First-principles data

Formula, Space group, Theory, Result
BaHg, Pm-3m, GGA-PBEsol, electrical resistivity anisotropy ratio (max/min) 1.00; smallest principal value of the phonon-limited resistivity tensor at 300 K 20.83 μΩ cm; ρ(300 K) for 8 nm × 8 nm wire 31.6 μΩ cm
Li2CaSiO4 (lithium calcium silicate), Pmc2_1, HSE, theoretical minimum direct band gap 7.16 eV